Calculated properties

Si2CN4 [Aea2, orthorhombic], Cr_i defect by r²SCAN (remark: this charge state isn't settled) → net atomic charge of Cr from Bader analysis, defect charge state +1 1.41 e
orthorhombic Sb2Se3 [Pnma], interstitial Cr by r2SCAN+rVV10 → net atomic charge of Cr from Bader analysis, defect charge state +3 1.19 e, net atomic charge of Cr from Bader analysis, defect charge state +2 1.08 e, net atomic charge of Cr from Bader analysis, defect charge state -1 1.01 e, net atomic charge of Cr from Bader analysis, defect charge state -3 0.99 e